formula	space group	theory	energy of formation [eV per atom]
hexagonal Sc2Si2Se	No. 187	r²SCAN	-1.02
cubic ordered In0.25Ga0.75Sb	No. 215	r2SCAN+rVV10	-0.19
monoclinic Sb3Se4	No. 12	r2SCAN+rVV10	-0.18
In16O17	Cm	r²SCAN	-1.55
orthorhombic TiZr2N4	No. 62	HSEsol	-1.72
cubic ZnCu3S4	No. 215	r²SCAN	-0.42
AuOCl	R-3	r²SCAN	-0.29
SrYTi2O6	Pmn21	r²SCAN	-3.48
orthorhombic Ti2O3F2	No. 71	r²SCAN	-3.46
rhombohedral In4ZnP4Te	No. 160	r²SCAN	-0.34
tetragonal V2ZnK2O7	No. 136	r2SCAN+rVV10	-2.44
rhombohedral GaNaGeSi2As2	No. 160	r2SCAN+rVV10	-0.23